Computed values

| Crystal | Space group | System | Theory | Remark | Result |
|---|---|---|---|---|---|
| Mn2InN | P63/mmc | - | HSE06 | not the ground state | net magnetic moment 1.7 μB/atom |
| Sn2FeBa3O9 | P-3m1, #164 | under uniaxial strain of -1.6% in the [11-20] direction | PBEsol+DMFT | - | largest lasting moment of a d shell in the paramagnet 3.890 μB; largest instantaneous moment of a d shell 4.022 μB |
| C6H10S2 | P2_1/c, #14 | ε_biax = +0.75% in the (001) plane | r2SCAN+rVV10 | doubtful | mean electron effective mass 0.83 m_e |
| Sc2GeCl2 | R-3m | - | HSE06+D3(BJ) | - | calculated band gap 0.2 eV |